At the r2SCAN+rVV10 level, a single Ru adatom on Ta(110) with Pb in a quarter of its top layer (remark: this method missed its lab check on metal adatoms; the added element's arrangement is assumed) shows an adsorption energy relative to the free atom (negative = bound) of -6.141 eV.

According to PBEsol, a single Mn adatom on monolayer 1T-HfSe2 (remark: the same calculation in r2SCAN+rVV10 missed its lab check on metal adatoms; a closer site of lower spin may have been missed) has an adsorption energy relative to the free atom (negative = bound) of -3.142 eV.

According to PBEsol, a single Ag adatom on Cu(110) (remark: the same calculation in r2SCAN+rVV10 missed its lab check on metal adatoms) has an adsorption energy relative to the free atom (negative = bound) of -3.026 eV.

According to PBEsol, an isolated copper adatom on a two-layer pseudomorphic copper film on the (111) surface of platinum (remark: the same calculation in r2SCAN+rVV10 missed its lab check on metal adatoms; it's partly embedded in the top layer; the added element's arrangement is assumed) has an adsorption energy relative to the free atom (negative = bound) of -3.301 eV.

At the HSE06+D3(BJ)//r2SCAN+rVV10 level, a single Cr adatom on uncoated GaN(10-10) (remark: the same calculation in r2SCAN+rVV10 missed its lab check on metal adatoms; the adatom is metastable, as it's lower once it enters or rearranges the surface) shows an adsorption energy relative to the free atom (negative = bound) of -2.178 eV.

At the HSE06+D3(BJ)//r2SCAN+rVV10 level, a single Bi adatom on bare InP(110) (remark: the same calculation in r2SCAN+rVV10 missed its lab check on metal adatoms) shows an adsorption energy relative to the free atom (negative = bound) of -2.060 eV.

According to RPBE, a single F adatom on bare RuO2(110) (remark: not checked against measurements; the slab's magnetism may be an artefact) has an adsorption energy relative to the free atom (negative = bound) of -3.677 eV.

At the r2SCAN+rVV10 level, an individual Sb adatom on the TiN(111) slab whose next-layer N sites are saturated with adsorbed NH (remark: not checked against measurements; it has partly or wholly broken a bond of the surface; an idealized termination) shows an adsorption energy relative to the free atom (negative = bound) of -1.380 eV.

At the HSE06+D3(BJ)//r2SCAN+rVV10 level, a single Si adatom on uncoated MgO(100) (remark: not checked against measurements) shows an adsorption energy relative to the free atom (negative = bound) of -2.310 eV.

At the r2SCAN+rVV10 level, one adsorbed Ta atom on an Au(111) substrate (remark: this method missed its lab check on metal adatoms; the adatom is metastable, as it's lower once it enters or rearranges the surface) shows an adsorption energy relative to the free atom (negative = bound) of -4.449 eV.

According to r2SCAN+rVV10, a single Ta adatom on monolayer h-BN under 1.5% of biaxial tension (remark: this method missed its lab check on metal adatoms; the program warned about an electronic state; functionals disagree on its spin) has an adsorption energy relative to the free atom (negative = bound) of -0.884 eV.

At the RPBE level, an isolated molybdenum adatom on a two-layer pseudomorphic molybdenum film on the (0001) surface of ruthenium (remark: the same calculation in r2SCAN+rVV10 missed its lab check on metal adatoms; the adatom is partly embedded, or the surface buckles under it; the added element's arrangement is assumed) shows an adsorption energy relative to the free atom (negative = bound) of -4.430 eV.